Simulation summary

Task: estimate the r2SCAN on r2SCAN+rVV10 geometries result for a polar o-phase (Pca21) HfO2 (111) film with 8 layers of metal ions and vacuum on both sides (polar axis: c, in-plane lattice: relaxed, reference area: as cut, adsorbates: none) (remark: not checked against measurements).
Answer: energy of the parent bulk crystal relative to the bulk monoclinic (P21/c) phase 61.7 meV per cation and vacuum level offset ΔE_vac (positive polar face minus negative polar face) -3.83 eV

Q: What does LDA on r2SCAN+rVV10 geometries give for a polar o-phase (Pca21) Hf0.5Zr0.5O2 (001) film with 6 layers of metal ions and vacuum on both sides (polar axis c, Hf and Zr in alternate planes, with 2 × (OH⁻ added on the positive face and H⁺ added on the negative face) per 26 Å² cell, faces named by its polarization as cut) (remark: not checked against measurements)?
A: The energy of the parent bulk crystal relative to the bulk monoclinic (P21/c) phase is 43.9 meV per cation.